Calculated properties

| crystal | method | remark | mean In-O bond length [Å] | mean Mg-O bond length [Å] | mean coordination number of In | mean coordination number of Mg | mean coordination number of O |
|---|---|---|---|---|---|---|---|
| non-crystalline In-Mg oxide with In and Mg in a 5:1 molar ratio | r2SCAN meta-GGA | a learned potential made the glass; not checked against measurements | 2.183 | 2.089 | 5.54 | 5.07 | 3.86 |